First-principles data

Crystal & Space group & Case & Method & Remark & Result \\
\hline
cubic OsAl & Pm-3m & free-standing (111) slab, 0.43 nm thick,, 5 atomic layers, both faces Al-terminated, 300 K, current along [10-1] & RPBE on rescaled r²SCAN geometries & not checked against measurements; functionals differ widely on its moments & ballistic Landauer conductance per unit width at μ − EF = -0.2 eV 6.48 G₀/nm; ballistic Landauer conductance per unit width at μ − EF = -0.1 eV 6.53 G₀/nm; ballistic Landauer conductance per unit width at μ − EF = +0.1 eV 5.41 G₀/nm; ballistic Landauer conductance per unit width at μ − EF = +0.2 eV 4.83 G₀/nm \\
tetragonal Al3Hf & I4/mmm & free-standing (001) slab, 1.11 nm thick,, D022 structure, 5 atomic layers, both faces Al-terminated, 300 K, current along [010] & r2SCAN & not checked against measurements & ballistic Landauer conductance per width 6.60 G₀/nm; area-normalized ballistic conductance 0.462 ×10¹⁵ S/m²; specific ballistic conductance (G/A) divided by its bulk value 0.887; conductivity relative to bulk at the same constant relaxation time 0.672 \\
tetragonal CuAl2 & I4/mcm & free-standing (100) slab, 0.8 nm thick,, 8 atomic layers, both faces Al-terminated and cut 1.09 Å above the next Al layer, with 3.5 H atoms/nm² adsorbed in an ordered layer on the top face, 300 K, current along [001] & PBEsol on rescaled r²SCAN geometries & not checked against measurements & ballistic Landauer conductance per unit width at μ − EF = -0.2 eV 7.75 G₀/nm; ballistic Landauer conductance per unit width at μ − EF = -0.1 eV 7.84 G₀/nm; ballistic Landauer conductance per unit width at μ − EF = +0.1 eV 7.18 G₀/nm; ballistic Landauer conductance per unit width at μ − EF = +0.2 eV 7.47 G₀/nm \\
orthorhombic TiSi2 & Cmcm & free-standing (001) slab, 1.78 nm thick,, 10 atomic layers, 300 K, current along [100] & RPBE on rescaled r²SCAN geometries & not checked against measurements & ballistic Landauer conductance per unit width at μ − EF = -0.2 eV 8.09 G₀/nm; ballistic Landauer conductance per unit width at μ − EF = -0.1 eV 7.32 G₀/nm; ballistic Landauer conductance per unit width at μ − EF = +0.1 eV 5.51 G₀/nm; ballistic Landauer conductance per unit width at μ − EF = +0.2 eV 6.97 G₀/nm \\
trigonal Ta2N & P-3m1 & free-standing (0001) slab, 0.98 nm thick,, 6 atomic layers, both faces Ta-terminated and cut 1.26 Å above the next N layer, 300 K, current along [1-100] & r2SCAN & not checked against measurements & ballistic Landauer conductance per unit width at μ − EF = -0.2 eV 7.35 G₀/nm; ballistic Landauer conductance per unit width at μ − EF = -0.1 eV 6.21 G₀/nm; ballistic Landauer conductance per unit width at μ − EF = +0.1 eV 7.29 G₀/nm; ballistic Landauer conductance per unit width at μ − EF = +0.2 eV 6.63 G₀/nm \\
Pd2Al3 & P-3m1 & free-standing 1.03 nm thick (0001) film, 10 atomic layers, both faces Al-terminated and cut 1.02 Å above the next Pd layer, 300 K, current along [11-20] & PBEsol + non-self-consistent spin-orbit coupling on rescaled r²SCAN geometries & not checked against measurements & ballistic Landauer conductance per unit width at μ − EF = -0.2 eV 7.85 G₀/nm; ballistic Landauer conductance per unit width at μ − EF = -0.1 eV 6.91 G₀/nm; ballistic Landauer conductance per unit width at μ − EF = +0.1 eV 6.98 G₀/nm; ballistic Landauer conductance per unit width at μ − EF = +0.2 eV 6.99 G₀/nm \\
HfN & Fm-3m & free-standing 1.13 nm thick (100) film, 5 atomic layers, 300 K, current along [001] & r2SCAN & not checked against measurements & ballistic Landauer conductance per width 12.9 G₀/nm; area-normalized ballistic conductance 0.888 ×10¹⁵ S/m²; specific ballistic conductance (G/A) divided by its bulk value 0.829; conductivity relative to bulk at the same constant relaxation time 0.691 \\
hexagonal Os & P6_3/mmc & free-standing (0001) slab, 1.08 nm thick,, 5 atomic layers, with 7.7 N atoms/nm² adsorbed in an ordered layer on the top face, 300 K, current along [1-100] & PBEsol on rescaled r²SCAN geometries & not checked against measurements & ballistic Landauer conductance per unit width at μ − EF = -0.2 eV 15.5 G₀/nm; ballistic Landauer conductance per unit width at μ − EF = -0.1 eV 16.4 G₀/nm; ballistic Landauer conductance per unit width at μ − EF = +0.1 eV 17.1 G₀/nm; ballistic Landauer conductance per unit width at μ − EF = +0.2 eV 16.7 G₀/nm \\